DFT results

aqueous reaction SiH(OH)<sub>2</sub>-NHSiH<sub>3</sub> + HF<sub>2</sub>⁻ (Si–N scission, SiN_x cluster model), 3 additional explicit H₂O, etchant at 1 mol L⁻¹, associative reaction path by ωB97M-V/SMD//B3LYP-D4 (remark: this method missed its lab check; ωB97M-V's Si-N barriers are far below those from measured etch rates) -> gas-phase electronic term ΔE‡_gas of the Gibbs energy of activation at 25 °C -61.9 kJ mol⁻¹, continuum solvation component of the Gibbs free energy barrier at 25 °C 42.6 kJ mol⁻¹, vibrational zero-point term in the activation Gibbs energy at T = 25 °C 14.9 kJ mol⁻¹, thermal enthalpy part of the Gibbs energy barrier at 25 °C -6.2 kJ mol⁻¹, −TΔS contribution to ΔG‡ at 25 °C 66.8 kJ mol⁻¹
cleavage of the In–O bond of the indium silicate cluster model In(OH)<sub>2</sub>(H<sub>2</sub>O)-OSi(OH)<sub>3</sub> by OH⁻ in water, hydrolysis reaction, 3 additional explicit waters, etchant concentration 1 mol/L by ωB97M-V/SMD//B3LYP-D4 (remark: this method missed its lab check; the metal has fewer neighbors than in many solids, so may react far more easily than its film; the metal may hold too few waters; ωB97M-V's barriers on metals are below measured ones; forms with a further bridge, which can be much lower, were left out) -> gas-phase electronic term ΔE‡_gas of the Gibbs energy of activation at 25 °C 30.6 kJ mol⁻¹, continuum solvation component of the Gibbs free energy barrier at 25 °C 0.7 kJ mol⁻¹, vibrational zero-point term in the activation Gibbs energy at T = 25 °C -5.8 kJ mol⁻¹, thermal enthalpy part of the Gibbs energy barrier at 25 °C -0.2 kJ mol⁻¹, −TΔS contribution to ΔG‡ at 25 °C -1.0 kJ mol⁻¹